Computed values

Tl2SiS3 (space group P-1), (010) surface / the study of adsorption in HSE06+D4 (starting from r2SCAN+rVV10's structures) / adsorption energy of CO by HSE06+D4: -0.20 eV
SbAsSe₃(001) (space group Pnma), slab: large / the study of adsorption in HSE06+D4 (starting from r2SCAN+rVV10's structures) / adsorption energy of CO by HSE06+D4: -0.20 eV
Ga₂GeTe(110) (space group I4̄2d) / the study of adsorption in HSE06+D4 (starting from r2SCAN's structures) / adsorption energy of CO by HSE06+D4: -0.37 eV
wolframite-type NiWO₄(010) / the study of adsorption in HSE06+D4 (starting from r2SCAN's structures) / adsorption energy of CO by HSE06+D4: -0.59 eV
Cs3Mo2Cl9 (space group P63/mmc), (10-10) surface / the study of adsorption in HSE06+D4 (starting from r2SCAN's structures) / adsorption energy of CO by HSE06+D4: -0.18 eV
Hf3Nb2Ga3 (space group P63/mcm), (10-10) surface / the study of adsorption in HSE06+D4 (starting from r2SCAN's structures) / adsorption energy of CO by HSE06+D4: -3.28 eV
Ti₅ZnSb₂(100) (space group I4/mcm) / the study of adsorption in HSE06+D4 (starting from r2SCAN's structures) / adsorption energy of CO by HSE06+D4: -4.05 eV
In2TeSe (space group P-6m2), (11-24) surface / the study of adsorption in HSE06+D4 (starting from r2SCAN+rVV10's structures) / adsorption energy of CO by HSE06+D4: -0.51 eV
Zn₄TeSe₃(010) (space group Pmm2), slab: large / the study of adsorption in HSE06+D4 (starting from r2SCAN+rVV10's structures) / adsorption energy of CO by HSE06+D4: -0.54 eV
Ag2CdGeTe2S2 (space group C2), (100) surface / the study of adsorption in HSE06+D4 (starting from r2SCAN+rVV10's structures) / adsorption energy of CO by HSE06+D4: -0.23 eV
L12 ScPt₃(111) (space group Pm3̄m) / the study of adsorption in HSE06+D4 (starting from r2SCAN's structures) / adsorption energy of CO by HSE06+D4: -2.26 eV
α-Ni₂SiO₄(100) / the study of adsorption in HSE06+D4 (starting from r2SCAN's structures) / adsorption energy of CO by HSE06+D4: -0.16 eV
Ba₃In₂O₅F₂(001) (space group I4/mmm) / the study of adsorption in HSE06+D4 (starting from r2SCAN+rVV10's structures) / adsorption energy of CO by HSE06+D4: -0.19 eV
BaSrTi₂O₆(100) (space group I4mm) / the study of adsorption in HSE06+D4 (starting from r2SCAN's structures) / adsorption energy of CO by HSE06+D4: -0.45 eV
Cs₆GaSb₃(101̄) (space group P2₁/m) / the study of adsorption in HSE06+D4 (starting from r2SCAN's structures) / adsorption energy of CO by HSE06+D4: -0.32 eV
Na2AgGdBr6 (space group R-3), (10-11) surface / the study of adsorption in HSE06+D4 (starting from r2SCAN+rVV10's structures) / adsorption energy of CO by HSE06+D4: -0.347 eV